formula  symmetry  theory  result
BiMg2VO6 (011)  Pnma  r2SCAN  surface energy 0.9 J/m2
BaAlAsO  Cmcm  r2SCAN  bulk modulus 59 GPa
Mn9Ga8S20  P3m1  r2SCAN  shear modulus 15 GPa; Young's modulus 37 GPa
Mg3AsN  P6_3/mmc  r2SCAN  volume 15 Å³/atom